At the r2SCAN+rVV10 with HSE06 band edges level, HfO₂(110) [Fm-3m]/BN(110) [F-43m] shows a VBO (HfO₂ − BN) of -1.20 eV and a CBO (HfO₂ − BN) of -1.56 eV.